According to HSE06, C_O-H complex near the a-Al2O3/a-In3GaZn2O8 interface (z = 5.3 Å into amorphous In3GaZn2O8, with z = 0 at interface 1) (remark: one site in one model; includes a wider rearrangement of the stack; an unsure charge correction; the passivant doesn't stay bonded at the defect; its depth differs with its charge; not checked against measurements) has a binding energy of H relative to interstitial H at 5.3 Å into the amorphous In3GaZn2O8, positive for bound, EF at the a-In3GaZn2O8 VBM of -0.57 eV, an E_bind (> 0 if bound) relative to interstitial H 5.3 Å into amorphous In3GaZn2O8, EF at mid-gap (a-In3GaZn2O8) of -0.57 eV and an Eb (positive if bound) vs. interstitial H 5.3 Å into amorphous In3GaZn2O8, EF at the conduction band minimum of amorphous In3GaZn2O8 of -0.57 eV.